Calculated properties

| Compound | Symmetry | Case | Theory | Remark | Result |
|---|---|---|---|---|---|
| α-cristobalite SiO2(101) with 4.9 single silanols per nm² | - | band of the bend of OH bonded to Si (mixed with the motion of the slab's own bonds; the lower in wavenumber of 2 such; one mode per cell) at the reacting site after the step O-HfCl3* + N2H4 → O-HfCl2(NHNH2)* + HCl (earlier: HfCl4 binds at O-H and loses Cl as HCl), 1.6 nm² cell | r²SCAN+rVV10 | such values missed their lab check in r2SCAN+rVV10; the product may have lower forms; less sure, as it couples to atoms that were held | harm. freq. 863 cm^-1 |
| intermediate species in the vapor-phase ligand exchange of W(CH3)F5 with Al(CH3)3 producing W(CH3)2F4 and Al(CH3)2F | - | spin multiplicity 1, containing both the breaking and the forming bonds | PW6B95-D3(BJ)//ωB97X-D3(BJ) | not checked against measurements | enthalpy minus the summed enthalpies of the isolated reactants, all at 298 K -93.8 kJ mol⁻¹ |
| β-Si3N4 | - | carbon incorporated on the silicon sublattice neighboring titanium incorporated on the silicon sublattice, charge -3, spin 1/2, about C1 symmetry, nucleus: Si with 4 N at 1.70 to 1.76 Å, 2.95 Å from the atom with the most spin | PBEsol on HSE06 geometries | - | atomic spin population (Voronoi partitioning) 0.002 electrons |
| detachment of CH2CHCHCH2 from surface-bound Rh(CH2CHCHCH2), with both CH2CHCHCH2 and Rh staying adsorbed, on Rh(100) | - | - | rev-vdW-DF2 | this method missed its lab check | transition-state energy relative to the adsorbed reactant 0.29 eV |
| amorphous ternary oxide containing indium and zinc in a mole ratio of 5 to 1 | - | O atom (neighbours Zn at 2.03 Å (which has 4 O), In at 2.15 Å (5 O), In at 2.28 Å (5 O), In at 2.32 Å (5 O); 2.6 Å from the defect) at an O vacancy (charge +2; the missing O was bonded to 4 In and 1 Zn; nearest metals Zn at 2.2 Å, In at 2.5 Å, In at 2.6 Å, In at 2.7 Å and In at 2.8 Å), 1 eV line broadening, absolute energy scale set by the measured peak of ZnO | LAK with a full core hole on r²SCAN geometries | not checked against measurements; a learned potential made the glass | X-ray absorption cross-section σ at O K-edge peak 1 of 3 1.04 Mb; σ_peak (O K-edge, 2nd of 3 peaks) 0.74 Mb; photoabsorption cross-section σ at the 3rd of 3 O K-edge peaks 0.42 Mb |
| monoclinic HfO2 | P21/c | Ta on Hf's site next to interstitial H, charge +1, spin 1/2, about C1 symmetry, nucleus: Hf with 7 O at 2.04 to 2.24 Å, 3.53 Å from the atom with the most spin | HSE06 | this charge is never the stable one | atomic spin population (Voronoi partitioning) 0.005 electrons; d-orbital spin population in the atom's PAW sphere 0.004 electrons |
| hydrogen interstitial defect in a-Sn-Zn-O, Sn/Zn = 1/2 | - | independent structural model 4 with 154 atoms | HSE06 (relaxed in HSE06) | a learned potential made the glass; not checked against measurements; the RPA puts such levels lower in energy | conduction band minimum minus the (+1/-1) transition level from the lowest formation energy over sites in each charge state (only the hydride included for -1) -0.91 eV; energy of the conduction band minimum relative to the (+1/-1) transition level, between each charge state's most favourable site -0.60 eV |
| diffusion of the pair of substitutional S and a vacancy on Co sites in bulk CoSi2 | - | - | RPBE | the same calculation in r2SCAN missed its lab check; a path might leave an antisite behind | migration barrier E_m 2.10 eV |
| zirconium adatom on ruthenium (10-10) | - | - | r²SCAN+rVV10 | this method missed its lab check on metal adatoms; the slab's magnetism may be an artefact | energy of adsorption from the free atom (negative for stable adsorption) -7.400 eV |
| Ge(100)-(2×1) surface with one OH and one H per dimer (all OH on the same side of the dimer row) | - | etch step (*Ge)2(*GeH)Ge(OH) + HBr(g) → (*Ge)2(*GeH)GeBr + H2O(g) (HBr replacing OH), at the Ge initially bonded to O at 1.80 Å and to Ge at 2.44, 2.45 and 2.52 Å, breaking its 1.80 Å bond, 1.28 nm² cell | rev-vdW-DF2//r²SCAN+rVV10 | r2SCAN+rVV10 missed its lab check on barriers; a higher saddle may lie on the way; a proton is already shared or passed in the adsorbed state; the saddle covers only a later part of the step | activation barrier relative to the adsorbed reactants 0.14 eV |
| Ni thermal ALD on the Ni(111) surface with sequential Ni(dmap)2, O2 and H2 pulses | - | doses: 10 Pa for 2 s then 100 Pa for 10 s then 100 Pa for 10 s, with 5 s purges, dmap: 1-dimethylamino-2-propoxide | a mean-field microkinetic model on r²SCAN+rVV10//rev-vdW-DF2 (worse than guessing on published processes) | this model missed its lab check; the model has no sink for the precursor's carbon, so any that stays limits growth; self-limited growth | net number of Ni atoms deposited per unit area per cycle at 200 °C 2.0 atoms/nm²; net number of Ni atoms deposited per unit area per cycle at 300 °C 2.2 atoms/nm²; net number of Ni atoms deposited per unit area per cycle at 400 °C 2.4 atoms/nm² |
| a bilayer of GaSe-type GaInSe2 (Se-Ga-In-Se from the bottom) on ZrSe2 in AbC BccB stacking | - | sites lettered from the bottom, anions in capitals, strained to a common lattice | HSE06-D3(BJ) on r²SCAN+rVV10 geometries | not checked against measurements | Δφ (electrostatic potential in vacuum, above minus below) -295.4 mV |
| N_O defect near the interface between amorphous Al2O3 and the amorphous InGaZn4O7 beneath it | - | site with 1 Al, 2 Ga and 1 Zn neighbors in amorphous InGaZn4O7, 1.0 Å away from interface 1 | r2SCAN | one site in one model; a metastable level in HSE06; the glass itself may hold the carrier; includes a wider rearrangement of the stack; the same calculation in HSE06 missed its lab check | (+3/+2) charge transition level above the a-InGaZn4O7 VBM 0.16 eV; (+2/+1) charge transition level above the a-InGaZn4O7 VBM 0.72 eV; (+2/0) charge transition level above the a-InGaZn4O7 VBM 0.37 eV; (+1/0) charge transition level above the a-InGaZn4O7 VBM 0.02 eV |
| AlGa3P4 | P-43m | tellurium incorporated on the phosphorus sublattice, ordered alloy, chemical potentials referenced to the elemental phases | HSE06 | not checked against measurements | formation energy (E_F = E_g/2) 0.81 eV; energetically most favorable charge state, Fermi level halfway between VBM and CBM 1 e; energy of formation for net charge +1 with the electron chemical potential at the VBM -0.34 eV |
| a-InGaZnO (In:Ga:Zn = 3:2:1) | - | In atom (neighbours O at 2.08, 2.10, 2.12 and 2.15 Å; H at 1.98 Å; nearest metal Zn at 2.82 Å; 1.98 Å from the defect) at an O vacancy holding one H (charge +1; as H on metal; the missing O was bonded to 2 In, 1 Ga and 1 Zn; nearest metals In at 2.0 Å, In at 2.1 Å, Ga at 2.7 Å, Zn at 2.9 Å and Zn at 3.0 Å) | r2SCAN | such values missed their lab check, which had only other elements; a learned potential made the glass | C_Q (e²qQ/h) of ¹¹⁵In -152 MHz; asymmetry parameter η of the electric field gradient tensor 0.60 |
| Ge–Ge bond rupture on H₂O attack in aqueous medium (germanium represented by the cluster GeH2(GeH3)–GeH3) | - | no added explicit waters, c(etchant) = 1 mol dm⁻³, adduct-free direct pathway | ωB97M-V/C-PCM//B3LYP-D4 | this method missed its lab check; ωB97M-V's barriers for Ge and SiGe are far above those from measured etch rates | largest free energy barrier at 25 °C measured from the reactants or any preceding minimum 201.8 kJ mol⁻¹; log10 of the per-bond transition state theory rate in s⁻¹ at 25 °C in pure H2O -22.6 |